compound	symmetry	functional	formation enthalpy [eV atom⁻¹]
monoclinic Co2K5F12	C2/m	r2SCAN+U	-2.61
cubic ZnMgC	F-43m	r2SCAN	0.29
orthorhombic Os3Ni2Hf3B2	Pmc21	r2SCAN	-0.65
trigonal LaLiO2	P3m1	r2SCAN	-2.89
orthorhombic TaSmO4	Cmc21	r2SCAN+rVV10	-3.52
tetragonal ordered NaBeAs0.5P0.5	P4mm	HSEsol	-0.50
orthorhombic IrCeSi	Pnma	r2SCAN	-1.02
RbNi3Pt2Al4	R-3m	r2SCAN	-0.59